With GGA-PBEsol, we obtain for LaMn6Sn4Ge2 (P6/mmm) (remark: without LO-TO splitting) a highest phonon wavenumber at q = 0 (without LO–TO splitting) of 254 cm^-1.

With GGA-PBEsol, we obtain for Ti2CrZn (P4/mmm) (remark: without LO-TO splitting) a highest phonon wavenumber at q = 0 (without LO–TO splitting) of 284 cm^-1.

Calculations on Ba<sub>4</sub>PtAg<sub>2</sub> (C2/m, no. 12) with MACE-MPA-0 (machine-learned potential) (remark: without LO-TO splitting) yield a highest phonon wavenumber at q = 0 (without LO–TO splitting) of 104 cm^-1.

With SevenNet-l3i5 (machine-learned potential), we obtain for Mg<sub>4</sub>HfAg<sub>5</sub> (P4/mmm, no. 123) (remark: without LO-TO splitting) a highest phonon wavenumber at q = 0 (without LO–TO splitting) of 223 cm^-1.

With GGA-PBEsol, we obtain for CdHg2Zn2Se5 (R3m) (remark: without LO-TO splitting) a highest phonon wavenumber at q = 0 (without LO–TO splitting) of 221 cm^-1.

Calculations on Ti<sub>2</sub>Pd<sub>2</sub>InBi (I-42d, no. 122) with GGA-PBEsol (remark: without LO-TO splitting) yield a highest phonon wavenumber at q = 0 (without LO–TO splitting) of 232 cm^-1.

Calculations on WIr<sub>2</sub>In (P4/mmm, no. 123) with SevenNet-0 (machine-learned potential) (remark: without LO-TO splitting) yield a highest phonon wavenumber at q = 0 (without LO–TO splitting) of 162 cm^-1.

Calculations on MgAu<sub>4</sub>Zn<sub>2</sub>Al (R-3m, no. 166) with GGA-PBEsol (remark: without LO-TO splitting) yield a highest phonon wavenumber at q = 0 (without LO–TO splitting) of 268 cm^-1.

With GGA-PBEsol, we obtain for AuCu2Sn3 (P-3m1) (remark: without LO-TO splitting) a highest phonon wavenumber at q = 0 (without LO–TO splitting) of 233 cm^-1.

Calculations on In<sub>3</sub>Al<sub>2</sub>P<sub>3</sub>Sb<sub>2</sub> (Cm, no. 8) with PET-MAD-S 1.6 (machine-learned potential) (remark: without LO-TO splitting) yield a highest phonon wavenumber at q = 0 (without LO–TO splitting) of 406 cm^-1.

With GGA-PBEsol, we obtain for Mg<sub>3</sub>Sc<sub>4</sub>Cu (P4/mmm, no. 123) (remark: without LO-TO splitting) a highest phonon wavenumber at q = 0 (without LO–TO splitting) of 263 cm^-1.

Calculations on Ca3Al2Ge4 (C2/m) with GGA-PBEsol (remark: without LO-TO splitting) yield a highest phonon wavenumber at q = 0 (without LO–TO splitting) of 318 cm^-1.

Calculations on Pt<sub>2</sub>Cu<sub>5</sub>Ge (Pbam, no. 55) with PET-OMat-S (machine-learned potential) (remark: without LO-TO splitting) yield a highest phonon wavenumber at q = 0 (without LO–TO splitting) of 219 cm^-1.

Calculations on CsHSe (R3m, no. 160) with r²SCAN (remark: without LO-TO splitting) yield a highest phonon wavenumber at q = 0 (without LO–TO splitting) of 2366 cm^-1.

With PET-OMat-S (machine-learned potential), we obtain for AgCuIn<sub>2</sub>S<sub>4</sub> (I-42m, no. 121) (remark: without LO-TO splitting) a highest phonon wavenumber at q = 0 (without LO–TO splitting) of 305 cm^-1.

Calculations on Zr<sub>2</sub>Co<sub>3</sub>Si<sub>4</sub> (Cmce, no. 64) with PET-OMat-S (machine-learned potential) (remark: without LO-TO splitting) yield a highest phonon wavenumber at q = 0 (without LO–TO splitting) of 417 cm^-1.

Calculations on Ag3Te2 (P-421m) with GGA-PBEsol (remark: without LO-TO splitting) yield a highest phonon wavenumber at q = 0 (without LO–TO splitting) of 161 cm^-1.

Calculations on Pt<sub>5</sub>In<sub>2</sub> (Cccm, no. 66) with PET-MAD-S 1.6 (machine-learned potential) (remark: without LO-TO splitting) yield a highest phonon wavenumber at q = 0 (without LO–TO splitting) of 188 cm^-1.

With GGA-PBEsol, we obtain for LiCdPSe<sub>4</sub> (I-4, no. 82) (remark: without LO-TO splitting) a highest phonon wavenumber at q = 0 (without LO–TO splitting) of 429 cm^-1.

Calculations on Ti<sub>2</sub>Ni<sub>2</sub>Zn<sub>3</sub> (R-3m, no. 166) with GGA-PBEsol (remark: without LO-TO splitting) yield a highest phonon wavenumber at q = 0 (without LO–TO splitting) of 296 cm^-1.

Calculations on CoAgCu<sub>5</sub> (R3m, no. 160) with GGA-PBEsol (remark: without LO-TO splitting) yield a highest phonon wavenumber at q = 0 (without LO–TO splitting) of 273 cm^-1.

Calculations on Ag<sub>3</sub>Zn<sub>2</sub>F<sub>8</sub> (C2/m, no. 12) with GGA-PBEsol (remark: without LO-TO splitting) yield a highest phonon wavenumber at q = 0 (without LO–TO splitting) of 422 cm^-1.

Calculations on Ti<sub>2</sub>VSn<sub>2</sub>S<sub>10</sub> (C2/m, no. 12) with rVV10 (remark: without LO-TO splitting) yield a highest phonon wavenumber at q = 0 (without LO–TO splitting) of 352 cm^-1.

Calculations on Ti4NbCN4 (I4/mmm) with GGA-PBEsol (remark: without LO-TO splitting) yield a highest phonon wavenumber at q = 0 (without LO–TO splitting) of 676 cm^-1.

Calculations on Ti<sub>2</sub>Mo<sub>6</sub>Al (C2/m, no. 12) with GGA-PBEsol (remark: without LO-TO splitting) yield a highest phonon wavenumber at q = 0 (without LO–TO splitting) of 331 cm^-1.

With GGA-PBEsol, we obtain for Fe<sub>3</sub>Ir<sub>8</sub> (C2/m, no. 12) (remark: without LO-TO splitting) a highest phonon wavenumber at q = 0 (without LO–TO splitting) of 227 cm^-1.

With GGA-PBEsol, we obtain for Ba<sub>2</sub>SrAg (Pnma, no. 62) (remark: without LO-TO splitting) a highest phonon wavenumber at q = 0 (without LO–TO splitting) of 105 cm^-1.

Calculations on AgZnAsO4 (I-4) with DFT-LDA (remark: doubtful: it relaxed to a cell whose proportions differ from the given one's by over 8%; without LO-TO splitting) yield a highest phonon wavenumber at q = 0 (without LO–TO splitting) of 750 cm^-1.

With GGA-PBEsol, we obtain for Ga5N2PAs2 (R3m) (remark: without LO-TO splitting) a highest phonon wavenumber at q = 0 (without LO–TO splitting) of 600 cm^-1.

With GGA-PBEsol, we obtain for Ca<sub>2</sub>CuGe<sub>2</sub> (C2/m, no. 12) (remark: without LO-TO splitting) a highest phonon wavenumber at q = 0 (without LO–TO splitting) of 236 cm^-1.

With PET-OMAD-S (machine-learned potential), we obtain for ordered Ta<sub>0.2</sub>Nb<sub>0.8</sub>Ru (P4/m, no. 83) (remark: without LO-TO splitting) a highest phonon wavenumber at q = 0 (without LO–TO splitting) of 235 cm^-1.

Calculations on Co2AlSi (Fm-3m) with r²SCAN (remark: without LO-TO splitting) yield a highest phonon wavenumber at q = 0 (without LO–TO splitting) of 377 cm^-1.